First-principles data

Crystal & Case & Method & Remark & ΔE$_{elec}$ of reaction [eV] & Free energy of reaction, ΔG$_r$, at 200 °C and a partial pressure of 1 bar for each gas [eV] & Free energy of reaction, ΔG$_r$, at 300 °C and a partial pressure of 1 bar for each gas [eV] & Free energy of reaction, ΔG$_r$, at 400 °C and a partial pressure of 1 bar for each gas [eV] \\
\hline
the reaction Cu(P(CH3)3)Cp(g) + 5/18 Al(C2H5)3(g) → Cu(s) + 5/18 Al(C2H5)2Cp(g) + 5/6 CpH(g) + P(CH3)3(g) & - & optB88-vdW//rev-vdW-DF2 & this method missed its lab check, putting depositions too far uphill & -0.21 & -0.74 & -0.84 & -0.93 \\
reaction Ru(cod)(CO)3(g) + 9/16 chd(g) → Ru(s) + 0.9062 cod(g) + 15/16 C6H6(g) + 3/2 CO2(g) & chd: 1,3-cyclohexadiene, cod: 1,5-cyclooctadiene & optB88-vdW//rev-vdW-DF2 & this method missed its lab check, putting depositions too far uphill & -1.14 & -2.23 & -2.45 & -2.67 \\
reaction Ni(tmeda)Cl2(g) + 11 AlH(CH3)2(g) → NiAl3(s) + 6 Al(CH3)3(g) + 2 Al(CH3)2Cl(g) + tmeda(g) + 11/2 H2(g) & tmeda: tetramethylethylenediamine & r2SCAN+rVV10//rev-vdW-DF2 & this method missed its lab check, putting depositions too far uphill & -8.22 & -8.73 & -8.87 & -9.01 \\
the reaction 1/2 [NiCl2]2(g) + 1/3 B2H6(g) → Ni(s) + 2/3 BCl3(g) + H2(g) & - & r2SCAN+rVV10//rev-vdW-DF2 & this method missed its lab check, putting depositions too far uphill & -1.41 & -1.79 & -1.85 & -1.90 \\
reaction Ir(CH2CHCHCH2)Cp(g) → Ir(s) + 9/2 C2H2(g) + H2(g) & - & optB88-vdW//rev-vdW-DF2 & this method missed its lab check, putting depositions too far uphill & 8.53 & 4.48 & 3.75 & 3.02 \\
reaction 1/2 [ScCl3]2(g) + 5/4 SiH3Cl(g) → ScSi(s) + 1/4 SiHCl3(g) + 7/2 HCl(g) & - & optB88-vdW//rev-vdW-DF2 & this method missed its lab check, putting depositions too far uphill & 4.09 & 2.98 & 2.76 & 2.55 \\
Mo(s) formation from Mo(C$_6$H$_6$)$_2$(g) and 9 CH$_3$OH(g) with 9 CO(g) and 12 CH$_4$(g) as by-products & - & optB88-vdW//rev-vdW-DF2 & this method missed its lab check, putting depositions too far uphill & -0.80 & -9.48 & -11.03 & -12.57 \\
5 Ti(N(CH$_3$)$_2$)4 + 3 SiCl$_4$ → Ti$_5$Si$_3$ + 20 CH$_3$NCH$_2$ + 4 H$_2$ + 12 HCl (Ti$_5$Si$_3$ solid, all other species gaseous) & - & r2SCAN+rVV10//rev-vdW-DF2 & this method missed its lab check, putting depositions too far uphill & 39.19 & 16.53 & 12.51 & 8.47 \\